[r2SCAN+rVV10//rev-vdW-DF2] MoO(CH2CHCHCH2)(a) → Mo(CH2CHCHCH2)(a) + O(a) on the Mo(110) facet (remark: the same calculation in rev-vdW-DF2 missed its lab check; close to its periodic image, so may depend on the cell's size; no saddle was found on the path): energy of the highest point on the proposed path relative to the adsorbed reactant = 0.75 eV